Q: What does ωB97X-D3(BJ) give for the gas-phase ligand exchange TaH3F2 + SiH4 → TaH4F + SiH3F?
A: The change in entropy from reactants to products at 298 K and 1 bar is 28.0 J/(mol K) and the zero-point energy correction to the reaction enthalpy is -3.9 kJ mol⁻¹.

Task: estimate the LAK on r²SCAN geometries result for a Zn atom (bonded to 4 O at 1.95 to 2.05 Å) in amorphous In-Ga-Zn-O (In:Ga:Zn = 2:1:2) (sample 7, generated by quenching, no defect introduced) (remark: such values missed their lab check; a learned potential made the glass).
Answer: ⁶⁷Zn quadrupole coupling constant (C_Q) 8.2 MHz

Q: What does PBEsol + harmonic transition-state theory on rescaled r²SCAN geometries and vibrations give for P$_\text{i}$ migration in aluminum (Fm$\bar{3}$m) (P2 pressure of 1 bar, dilute limit assumed, compound phases excluded) (remark: not checked against measurements; the barrier differs much at the rougher settings that chose the path)?
A: The common logarithm of the permeability coefficient in atoms per metre per second at 100 °C is 0.5, the common logarithm of the permeability coefficient in atoms per metre per second at 400 °C is 8.0 and the common logarithm of the permeability coefficient in atoms per metre per second at 800 °C is 11.5.

Q: What does LAK on r²SCAN geometries give for an O atom (bonded to 4 Ga; 3.39 Å from the defect) at an O vacancy (charge 0; the missing O was bonded to 2 In and 1 Ga; nearest metals Ga at 1.6 Å, In at 1.7 Å, In at 2.7 Å, In at 2.9 Å and Ga at 3.4 Å) in amorphous In-Ga oxide (In:Ga = 1:2) (remark: such values missed their lab check; a learned potential made the glass)?
A: The ¹⁷O C_Q is 2.13 MHz.

Task: estimate the RPBE//rev-vdW-DF2 result for the surface reaction CoCl$_2$(ads) → CoCl(ads) + Cl(ads) on Co/Si-terminated CoSi(100) initially covered with 15.4 H adatoms per nm² (slab area 1.17 × 10⁻¹⁴ cm² per cell) (remark: the program warned about an electronic state; the barrier may be too high, as the path starts above the reactants' lowest state).
Answer: E$_a$,rev (from separately adsorbed products) 0.55 eV

Q: What does r2SCAN give for one impact of a neutral 25 eV H atom on clean MgO(100) surface (incident along the normal, aimed at a point 0.1 Å from the highest Mg atom, on a line that passes 0.10 Å from Mg at the top and 0.09 Å from O 2.1 Å below the top, slab at 0 K, at the moment of the greatest force on the projectile) (remark: not checked against measurements; the pseudopotentials make the closest collision's repulsion too high; one trajectory, not a mean)?
A: The P.E. w.r.t. the resting slab and a non-interacting projectile is 23.61 eV.

Q: What does harmonic transition-state theory on optB88-vdW//rev-vdW-DF2 give for the reaction Si3H8* → SiH3SiH2* + SiH3* on Si-terminated Mo3Si(110) precovered with 17.0 O per nm² (1.35 nm² cell) (remark: the same calculation in rev-vdW-DF2 missed its lab check on clean surfaces' barriers; the surface itself rearranges; the layer rearranges into a lower form than its reference; an adsorbed state may be short-lived; it may split as it lands; the layer has a lower arrangement that the search missed; the program warned about an electronic state; counts from the reactant's rearranged layer; the top may be too high, as its layer is in a higher form than the reactant's; the search may have missed a lower arrangement of the layer; may include a further rebuilding of the surface; no saddle, and the path may rise further)?
A: The 200 °C forward rate constant, log10(k/s⁻¹) is -17.6, the 300 °C forward rate constant, log10(k/s⁻¹) is -12.1 and the 400 °C forward rate constant, log10(k/s⁻¹) is -8.1.

Q: What does r2SCAN give for the Sb$_\text{Zn}$ defect in zinc telluride (F$\bar{4}$3m) (lowest-energy configuration for each charge state) (remark: not checked against measurements)?
A: The relaxation volume for q = +1, E$_F$ at the VBM is 29.6 Å3, the relaxation volume of the defect with charge +1, electron chemical potential at the CBM is 45.8 Å3, the rate of change of the formation energy with equibiaxial tensile strain in (001), charge +1, Fermi level at the top of the valence band is -84 meV/% and the strain sensitivity of the charged-state formation energy at the VBM, q = +1, uniaxial tensile stress along [110], signed per unit tensile strain is -42 meV/%.